First-principles data

Ba2In intermetallic in I4/mmm | r2SCAN meta-GGA | reflectance dip wavelength: 400 nm | R_min at the reflectivity dip: 36 %
MoMnFe2 intermetallic in F-43m | r2SCAN meta-GGA | reflectance dip wavelength: 500 nm | R_min at the reflectivity dip: 56 %
Ba2RhPtGa intermetallic in P4/nmm | r2SCAN meta-GGA | reflectance dip wavelength: 720 nm | R_min at the reflectivity dip: 34 %
Sc2NTe in R-3m | r2SCAN meta-GGA | reflectance dip wavelength: 730 nm | R_min at the reflectivity dip: 29 %
CaY3Rh4 in P4/mmm | r2SCAN meta-GGA | reflectance dip wavelength: 450 nm | R_min at the reflectivity dip: 32 %
Ti2Rh3Zn in P4/mmm | r2SCAN meta-GGA | reflectance dip wavelength: 620 nm | R_min at the reflectivity dip: 46 %
TaPdAu4 intermetallic in C2/m | r2SCAN meta-GGA | reflectance dip wavelength: 550 nm | R_min at the reflectivity dip: 48 %
Cu3ZnNi4O12 (copper zinc nickel oxide) in Im-3 | r2SCAN+U | reflectance dip wavelength: 520 nm | R_min at the reflectivity dip: 27 %
Zr3Ni2RhZn3 in P-62m | r2SCAN meta-GGA | reflectance dip wavelength: 720 nm | R_min at the reflectivity dip: 40 %
Ni2AsTe in P-6m2 | r2SCAN meta-GGA | reflectance dip wavelength: 410 nm | R_min at the reflectivity dip: 33 %
Hf4GaSnN2 (hafnium gallium tin nitride) in P-6m2 | r2SCAN meta-GGA | reflectance dip wavelength: 600 nm | R_min at the reflectivity dip: 50 %
Ba2Au3P (barium gold phosphide) in Pmm2 | r2SCAN meta-GGA | reflectance dip wavelength: 620 nm | R_min at the reflectivity dip: 34 %
Gd2In intermetallic in P6_3/mmc | r2SCAN meta-GGA | reflectance dip wavelength: 530 nm | R_min at the reflectivity dip: 42 %
Ti5Ir6Zn intermetallic in Immm | r2SCAN meta-GGA | reflectance dip wavelength: 470 nm | R_min at the reflectivity dip: 54 %
AsLa3P2 in I4/mmm | r2SCAN+rVV10 | reflectance dip wavelength: 480 nm | R_min at the reflectivity dip: 29 %
Li3Cu4Ga2 in P-3m1 | r2SCAN meta-GGA | reflectance dip wavelength: 400 nm | R_min at the reflectivity dip: 28 %
Sr2TaPt7P3 (strontium tantalum platinum phosphide) in I-4m2 | r2SCAN meta-GGA | reflectance dip wavelength: 490 nm | R_min at the reflectivity dip: 43 %
InRh2Te3 in P-3m1 | r2SCAN meta-GGA | reflectance dip wavelength: 580 nm | R_min at the reflectivity dip: 50 %
ordered Mg0.125Zn0.875 in Fm-3m | r2SCAN meta-GGA | reflectance dip wavelength: 460 nm | R_min at the reflectivity dip: 81 %
Ba2PdCuAl6 intermetallic in R-3m | r2SCAN meta-GGA | reflectance dip wavelength: 650 nm | R_min at the reflectivity dip: 54 %
Ti2Pd4Zn3 intermetallic in C2/m | r2SCAN meta-GGA | reflectance dip wavelength: 480 nm | R_min at the reflectivity dip: 50 %
Zr2RhPt5 intermetallic in Pbam | r2SCAN meta-GGA | reflectance dip wavelength: 580 nm | R_min at the reflectivity dip: 52 %
CuHfSnS4 (copper hafnium tin sulfide) in Imma | r2SCAN meta-GGA | reflectance dip wavelength: 540 nm | R_min at the reflectivity dip: 27 %
Cu2AgAl intermetallic in Pmmn | r2SCAN meta-GGA | reflectance dip wavelength: 450 nm | R_min at the reflectivity dip: 30 %
SrLaAl intermetallic in P6_3/mmc | r2SCAN meta-GGA | reflectance dip wavelength: 420 nm | R_min at the reflectivity dip: 46 %
ScMg3Ag2 intermetallic in P6_3/mmc | r2SCAN meta-GGA | reflectance dip wavelength: 590 nm | R_min at the reflectivity dip: 48 %
Ca2Pt intermetallic in Fm-3m | r2SCAN meta-GGA | reflectance dip wavelength: 420 nm | R_min at the reflectivity dip: 17 %
Ca3NiAl3Si2 (calcium nickel aluminum silicide) in P-62m | r2SCAN meta-GGA | reflectance dip wavelength: 480 nm | R_min at the reflectivity dip: 45 %
CaScRh4 intermetallic in F-43m | r2SCAN meta-GGA | reflectance dip wavelength: 520 nm | R_min at the reflectivity dip: 64 %
AgAl3 intermetallic in P-1 | r2SCAN meta-GGA | reflectance dip wavelength: 550 nm | R_min at the reflectivity dip: 76 %
Zr3IrAl3Si2 (zirconium iridium aluminum silicide) in P-62m | r2SCAN meta-GGA | reflectance dip wavelength: 490 nm | R_min at the reflectivity dip: 47 %
ordered Hf0.5Ti0.5Rh in P4/mmm | r2SCAN meta-GGA | reflectance dip wavelength: 440 nm | R_min at the reflectivity dip: 44 %